When tetragonal Zr$_{5}$Te$_{4}$ (#87) is calculated with WC, the electronic DOS in a window of about ±0.4 eV centered on the Fermi energy is 0.682 states/eV per atom.
We ran DFT (PBEsol) on the (001) surface of Nb4Au (C2/m) (16.2 Å film) and found that its electronic DOS in a window of about ±0.2 eV centered on the Fermi energy is 0.966 states/eV per atom.